{"formula": "NH3 adsorbed on 4H-SiC(000-1), with one H on each top C atom", "case": "coverage 1.02 per nm², intact", "xc": "RPBE-D3//r²SCAN+rVV10", "remark": "not checked against measurements", "adsorption energy (negative if bound) [eV]": -0.17}
{"formula": "amorphous InGaZnO4 (cooled at 3 K/ps)", "case": "O atom (bonded to 3 In and 1 Zn; to 4 In without the defect; 3.20 Å from the defect) at an O vacancy (charge +2; the missing O was bonded to 1 In, 1 Ga and 2 Zn; nearest metals Zn at 2.2 Å, In at 2.5 Å, Ga at 2.7 Å, Zn at 3.0 Å and In at 3.5 Å)", "xc": "LAK on r²SCAN geometries", "remark": "such values missed their lab check; a learned potential made the glass; includes a lasting rearrangement of the glass; the sign means little, as η is near 1", "NQCC C_Q for ¹⁷O [MHz]": -2.03}
{"formula": "N2H4(ads) → NH2NH(ads) + H(ads) on Mo(110) at a (CH3)3CN precoverage of 1.7 nm⁻²", "case": "surface cell area 1.75 nm²", "xc": "optB88-vdW//rev-vdW-DF2", "remark": "the same calculation in rev-vdW-DF2 missed its lab check on clean surfaces' barriers; any barrier to entering the layer is left out", "TS energy vs. gas-phase reactant [eV]": -1.06}
{"formula": "amorphous SiBCN (hydrogen content 8 at.%, cell composition Si28B24N54C8H10)", "case": "one Ne atom, lowest-energy interstitial site of one cell, centre 2.47 Å from the nearest pristine host atom, shortest contact with the host Ne···H 2.49 Å", "xc": "rev-vdW-DF2 on r²SCAN+rVV10 geometries", "remark": "not checked against measurements; the glass is a bond-switching model", "incorporation energy relative to the isolated gas species (negative if bound) [eV]": -0.12}
{"formula": "the reaction Al(CH3CH(CH2)CH3)(acac)* → Al(acac)* + CH3CH(CH2)CH3* on Al-terminated θ-CuAl2(001)", "case": "acac: acetylacetonate", "xc": "optB88-vdW//rev-vdW-DF2", "remark": "the same calculation in rev-vdW-DF2 missed its lab check", "activation barrier relative to the adsorbed reactant [eV]": 1.54}
{"formula": "CHC(ads) → C2(ads) + H(ads) on Ru(0001) at a N precoverage of 5.9 nm⁻²", "case": "surface cell area 1.02 nm²", "xc": "rev-vdW-DF2", "remark": "this method missed its lab check on clean surfaces' barriers; the layer rearranges into a higher form than its reference, and a lower one may exist", "activation barrier relative to the adsorbed reactant [eV]": 1.76, "Ea,rev (from separately adsorbed products) [eV]": 1.08, "ΔETS relative to the clean surface (gas-phase reference for both) [eV]": 1.31}
{"formula": "gaseous MoO2I2", "case": "name: diiododioxomolybdenum", "xc": "ωB97M-V without VV10//ωB97X-D3(BJ)", "remark": "not checked against measurements", "mean static electronic polarisability [Å³]": 17.2}
{"formula": "monoclinic HfO2", "sg": "P21/c", "case": "interstitial Ru, charge +1, spin 1/2, about Ci symmetry, nucleus: Hf with 7 O at 2.03 to 2.28 Å, 3.3 Å from the atom with the most spin, mean of 2 alike", "xc": "PBEsol on HSE06 geometries", "spin-up minus spin-down electron count in the atom's Voronoi cell [electrons]": 0.001}
{"formula": "dissociation of adsorbed CH3CH into adsorbed CH3C and H on Ir(211)", "xc": "optB88-vdW//rev-vdW-DF2", "remark": "not checked against measurements", "surface reaction energy ΔE, each adsorbate in its own cell [eV]": -0.48}
{"formula": "*SiBr2Cl2 → *SiBrCl2 + *Br on C54-TiSi2(111) (Si-terminated)", "xc": "RPBE//rev-vdW-DF2", "remark": "not checked against measurements", "surface reaction energy ΔE, each adsorbate in its own cell [eV]": -0.51}
{"formula": "W (110), bare", "case": "reaction BuCHCH2 → C6H11* + H* (by C-H scission; BuCHCH2 = 1-hexene), 1.13 nm² supercell", "xc": "r²SCAN+rVV10", "remark": "not checked against measurements", "reaction energy with the products still adsorbed, referenced to the separated reactants [eV]": -2.88}
{"formula": "the gas-phase dissociation SiOF2⁺ → SiOF⁺ + F", "xc": "ωB97M-V//ωB97X-D3(BJ)", "remark": "not checked against measurements", "D(0 K) [eV]": 4.69}